First-principles data

DFT-r2SCAN run on Hf2TaS5Te (space group P3m1), Ga_Hf defect (6-fold site), 1 of 8 replaced finished: DOS within ~0.4 eV of EF = 0.334 states/eV per atom
DFT-HSE06 run on A15 Mo3Ge (space group Pm-3n), Re substituting for Ge, 1 in 8 finished: DOS within ~0.4 eV of EF = 0.497 states/eV per atom
DFT-HSE06 run on Cr2GaC MAX phase (space group P63/mmc), Ni substituting for Ga, 1 in 8 finished: DOS within ~0.4 eV of EF = 0.443 states/eV per atom
r2SCAN+rVV10 run on TaPtSSe3 (space group P3m1), As_Se defect (site 3 of 3), 1 of 12 replaced finished: DOS within ~0.4 eV of EF = 0.465 states/eV per atom